Task: estimate the r²SCANh result for zinc-blende CdSe [F-43m, no. 216].
Answer: aggregate shear modulus 15.7 GPa, Young's modulus (isotropic average) 42.8 GPa, isotropic Poisson's ratio 0.365, second-order elastic constant C11 64.6 GPa, second-order elastic constant C12 46.8 GPa and second-order elastic constant C13 46.8 GPa
Measurements on CdSe (F-43m) find a Young's modulus of 53 GPa (film, on GaSb (211)B substrate, nanoindentation). Measurements on CdSe (P63mc) find a shear modulus of 15.3 GPa and a Poisson's ratio of 0.37.

Q: What does PBE+D3 give for hexagonal close-packed Tc?
A: The aggregate shear modulus is 149 GPa, the Young's modulus (isotropic average) is 387 GPa, the isotropic Poisson's ratio is 0.298, the second-order elastic constant C11 is 521 GPa, the second-order elastic constant C12 is 242 GPa and the second-order elastic constant C13 is 189 GPa.
In the lab, Tc (P63/mmc) shows a shear modulus of 124 GPa (hcp, polycrystal, 78 K), a Young's modulus of 322 GPa (hcp) and a Poisson's ratio of 0.31 (hcp).